First-principles data

Formula & Space group & Functional & Formation enthalpy [eV/atom] & measured \\
\hline
Mo$_{3}$Bi & P2/m & r2SCAN+rVV10 & 0.04 & - \\
Mg3OsO6 & Ia-3 & r2SCAN & -2.20 & - \\
Th$_{2}$SbON & P3m1 & r2SCAN+rVV10 & -2.35 & - \\
AgF & P6$_{3}$/mmc & r2SCAN & -1.16 & AgF (fluorargyrite): formation enthalpy = -48.9 kcal/mol (298 K) \\
Hg$_{2}$Ti$_{4}$N$_{3}$ & R-3m & r2SCAN & -1.35 & - \\
AlPO$_{4}$ & P2$_{1}$/c & r2SCAN & -2.82 & AlPO4 (phase not stated): formation enthalpy = -1733.8 kJ/mol (single crystal, 298 K) \\
TiMn2Rh & P4mm & r2SCAN & -0.42 & - \\
MgZr$_{2}$O$_{5}$ & P2$_{1}$/c & r2SCAN+rVV10 & -3.54 & - \\
CuGa$_{3}$O$_{5}$ & P2$_{1}$/m & r2SCAN & -1.81 & - \\
La$_{2}$In$_{3}$N$_{5}$ & Pmn2$_{1}$ & r2SCAN & -0.66 & - \\
Zn2ZrO4 & Pc & r2SCAN+rVV10 & -2.55 & - \\
Fe6WO12 & R-3 & r2SCAN & -1.74 & - \\
Mg$_{6}$As & R-3 & r2SCAN & -0.05 & - \\
Cu$_{3}$WSe$_{5}$ & C2 & r2SCAN+rVV10 & -0.24 & - \\
NiTiGeO$_{5}$ & Cc & r2SCAN+U & -2.20 & - \\
Co$_{2}$In$_{2}$ZrTeO$_{10}$ & P2$_{1}$/c & r2SCAN+U+rVV10 & -1.91 & - \\